DFT results

Crystal & System & Functional & Remark & IR intensity per cell with the field normal to the surface [km/mol] \\
\hline
bare GaAs(110) & band of the antisymmetric N-C stretch of CH3 bonded to N (one mode per cell) at the reacting site after the step SiMe3(NMe2) → SiMe3* + NMe2*, 1.4 nm² per periodic cell & rev-vdW-DF2 & not checked against measurements; the product may have lower forms & 0.3 \\
hydroxyl-covered (0001) face of alpha-Al2O3 with 15.3 bridged OH groups/nm² & band of the O-H stretch of hydrogen-bonded OH bonded to two Al (the lower in wavenumber of 2 such; one mode per cell) at the reacting site before the step O-H* + O-Hf(OH)3* → (O)2Hf(OH)2* + H2O (earlier: HfCl4 binds at O-H and loses Cl as HCl, then H2O replaces the grafted group's Cl with OH, releasing HCl (three times)), 1.4 nm² per periodic cell & r2SCAN+rVV10 & not checked against measurements & 120 \\
bare Ru(0001) surface & band of the symmetric C-H stretch of CH3 bonded to Si (one mode per cell) at the reacting site after the step SiHMe3 → SiMe3* + H*, 1.0 nm² per periodic cell & DFT-PBEsol & not checked against measurements; the product may have lower forms & 6.5 \\
α-quartz SiO2(10-10) surface with 7.6 vicinal silanols/nm² & band of the bend of OH bonded to Hf and Si (mixed with the Si-O stretch of O bonded to Hf and Si; the higher in wavenumber of 2 such; one mode per cell) at the reacting site after the step O-H* + HfCl4 → O-HfCl3* + HCl, 1.3 nm² per periodic cell & r2SCAN+rVV10 & not checked against measurements; the product may have lower forms & 330 \\